{"compound": "near-interfacial V_O defect with one N atom added, a-SiO2 on a-InGaZnO4, model #2", "system": "6.6 Å into the amorphous InGaZnO4 from interface 1", "method": "DFT-HSE06", "remark": "one site in one model; the glass itself may hold the carrier; includes a wider rearrangement of the stack; an unsure charge correction; this method missed its lab check", "thermodynamic charge-state transition energy (+4/-1) measured from the valence band top of amorphous InGaZnO4 [eV]": 1.69}